Q: What does optPBE-vdW give for Sc₃RuCoAl₂Ga₂ [Pm]?
A: The D(E) averaged from about 0.4 eV below to about 0.4 eV above E_F is 0.585 states/eV per atom and the mixing energy relative to Sc₃RuCoGa₄ and Sc₃RuCoAl₄ in the P6̄ structure is -24.45 meV atom⁻¹.

Task: estimate the GGA-PBEsol result for Hf substituting for V in AlB2-type VB2 [P6/mmm] (1 in 8).
Answer: D(E) averaged from about 0.4 eV below to about 0.4 eV above E_F 0.394 states/eV per atom

Q: What does AM05 give for an Au(Ni) center (11-fold site) in VNi [Pnma] (1 in 16)?
A: The D(E) averaged from about 0.4 eV below to about 0.4 eV above E_F is 1.075 states/eV per atom.

Task: estimate the GGA-PBEsol result for a V(Si)⁰ center (site 8 of 11) in Ge₄Si₁₁C [Pm] (32-atom cell).
Answer: D(E) averaged from about 0.4 eV below to about 0.4 eV above E_F 0.183 states/eV per atom